Computed values

Formula & System & Theory & Remark & Result \\
\hline
a free-standing (100) film of 6 cation layers cut from polar orthorhombic (Pca21) Hf0.5Zr0.5O2 & polar axis c, Hf and Zr in alternate planes, with 1 × (3 O replaced by 2 N) on each face per 26 Å² cell & r2SCAN+rVV10 & not checked against measurements & surface energy per unit area (mean of both faces, relative to the crystal and free NH3 and H2O at 0 K) 5.52 J/m²; E$_{form}$ referenced to monoclinic P21/c bulk and free molecular NH$_3$ and H$_2$O at 0 K 1504.0 meV per cation; total energy of the corresponding bulk phase relative to the bulk m-phase (P21/c) 38.7 meV per cation; net energy cost per swap of 3 O in the bare film for 2 N, supplied by NH$_3$ with loss of H$_2$O (negative if downhill) 5.809 eV; E$_{vac}$(P+ face) − E$_{vac}$(P− face) -0.26 eV; ionisation energy minus that of the adsorbate-free film (taken from the bulk valence band edge, mean of both sides) 0.16 eV \\
InGaZnO$_4$ (amorphous, quench rate = 3 K/ps) & Ga atom (bonded to 4 O at 1.80 to 1.89 Å), quenched, defect-free, sample ID 5 & r2SCAN with semicore states & such values missed their lab check; a learned potential made the glass & ⁷¹Ga quadrupole coupling C_Q (eQV_zz/h) 17.5 MHz \\
Au6 cluster adsorbed on clean GaN(10-10) & adsorbed without reacting with the surface & rev-vdW-DF2 & the same calculation in r2SCAN+rVV10 missed its lab check; a larger cell may hold a lower, longer shape & energy of the heaped or upright form less the flat-lying form -0.20 eV \\
amorphous SiO$_2$ with 4.1 × 10¹⁴ OH groups/cm² & reaction O-H* + SiH3(NiPr2) → O-SiH2(NiPr2)* + H2 (first ligand exchange), slab area 1.45 nm² per cell & HSE06-D3(BJ)//r2SCAN+rVV10 with a ωB97M-V cluster correction & r2SCAN+rVV10 missed its lab check on barriers; one patch of a glass that a learned potential made & E(TS) − E(adsorbed reactants) 1.51 eV; E(TS) − E(separated reactants) 0.56 eV; ΔE‡_rev (adsorbed products → TS) 2.09 eV \\
Si$_{0.5}$Ge$_{0.5}$(100) surface with OH on the Si atom and H on the Ge atom of every dimer, on alternating sides of the dimer row & etch step (*Ge)(*GeH)(*Si)Si(OH) + HF(g) + HF(g) → (*Ge)(*Si)SiF(OH) + *GeH2 + HF(g) (HF breaking the Si-Ge dimer bond, with a second HF as the proton's relay), 1.22 nm² surface cell, reaction at Si breaking its 2.46 Å bond, initial-state bond distances 1.66 Å (O), 2.36 Å (Si), 2.40 Å (Ge) and 2.46 Å (Ge) & HSE06-D3(BJ)//r2SCAN+rVV10 & its k-points omit Γ, so the gap may be too wide; one random arrangement of the alloy & computed initial thin-slab band gap including surface states 1.89 eV; pre-reaction highest occupied energy level of the slab with respect to vacuum -4.99 eV; E$_{LUMO}$ − E$_{vac}$ of the slab before reaction -3.10 eV; computed thin-slab band gap including surface states after the reaction step and removal of any gaseous product 1.95 eV; E$_{HOMO}$ of the reacted slab (E$_{vac}$ = 0, any gas product removed) -4.97 eV; lowest unoccupied energy level of the slab relative to vacuum after the reaction step and removal of any gaseous product -3.02 eV \\
one Au atom on free-standing monolayer 1H-MoSe2 with two neighbouring empty Se columns & - & RPBE on r2SCAN+rVV10 geometries & the same calculation in r2SCAN+rVV10 missed its lab check & adsorption energy at the most stable site, relative to the isolated atom (positive = bound) 1.91 eV; ΔE$_{TS}$ for atom permeation, referenced to the gas-phase atom -0.24 eV; most favourable site energy, adatom on the perfect sheet taken as zero -1.58 eV; energy relative to an adatom on the pristine sheet at the transition state for passing through 0.08 eV \\
1L-SnTe in the SnS-type phase & under +4% biaxial strain, relaxed from a polar initial structure & r2SCAN+rVV10 & not checked against measurements & smallest Sn-Te separation for Sn atoms having 5 neighbors 2.89 angstrom; longest Sn–Te bond length (5-fold coordinated Sn) 3.65 angstrom \\
Cl interstitial in amorphous In-Ga-O (In:Ga = 3:1) & at a site where it rests at charge -1 as a chloride ion, with Cl bonded to In at 2.54 Å, In at 2.60 Å, Ga at 2.61 Å, In at 2.91 Å, In at 2.96 Å, Fermi level at the conduction band minimum, against ½Cl2 & HSE06 & a learned potential made the glass; not checked against measurements; one site in one model & ΔE$_f$ (charge -1) 0.08 eV \\